Computed values

When Cu2SiSe2Te in Imm2, #44 is calculated with PET-OMat-S (machine-learned potential), the VRH shear modulus G is 26.20 GPa, the VRH Young's modulus is 68.51 GPa, the VRH Poisson's ratio is 0.307, the polycrystalline longitudinal sound velocity is 4.212 km/s, the polycrystalline shear wave velocity is 2.221 km/s and the Debye temperature ΘD from the average sound velocity is 260.1 K.

We ran r2SCAN0 on Rb3ReO4 in Imm2, #44 and found that its computed minimum vertical band gap is 4.209 eV and its median energy of optical transitions is 10.16 eV.

When CaNiSi2 in Cmcm, #63 is calculated with HSE06, the electronic density of states near the Fermi level (within about 0.2 eV) is 0.301 states/eV per atom, the VRH shear modulus G is 58.79 GPa, the VRH Young's modulus is 147.6 GPa, the VRH Poisson's ratio is 0.256, the polycrystalline longitudinal sound velocity is 6.806 km/s and the polycrystalline shear wave velocity is 3.900 km/s.

When UPtAs2 in P4/nmm, #129 is calculated with PBEsol, the net magnetization is 0.27 μB/atom.

We ran MACE-MPA-0 (machine-learned potential) on V7Co in Pm-3 and found that its VRH shear modulus G is 50.35 GPa, its VRH Young's modulus is 136.4 GPa, its second-order elastic constant C11 is 243.8 GPa, its second-order elastic constant C12 is 112.1 GPa, its second-order elastic constant C44 is 42.02 GPa and its VRH Poisson's ratio is 0.354.

When SrGaSiH in P3m1, #156 (biaxially strained by +2.4% in the (10-10) plane) is calculated with evGW0@r2SCAN, the computed band gap is 1.01 eV.

We ran rigid-ion Morse (force field) on Sr3Ge2O7 in I4/mmm, #139 and found that its B0 is 152 GPa.

We ran r2SCAN on Pb3GeSe4 in I4/mmm, #139 and found that its electron band mass is 0.17 m0.